DFT results

- 5-layer stack of BN in Ab Ca Ab Bc Ca stacking, sites lettered from the bottom, anions in capitals: HSE06-D3(BJ) on r2SCAN+rVV10 geometries (remark: not checked against measurements) potential step (top vacuum minus bottom vacuum) 236.0 mV, vertical electric polarisation P_2D (upwards taken as positive) 2.090 pC/m
- 1L H-MoSTe (Te-Mo-S, Te side down) on 1L WSe2 in the AbA BaB configuration, sites lettered from the bottom, anions in capitals, strained to a common lattice: HSE06-D3(BJ) on r2SCAN+rVV10 geometries (remark: not checked against measurements) potential step (top vacuum minus bottom vacuum) -1542.5 mV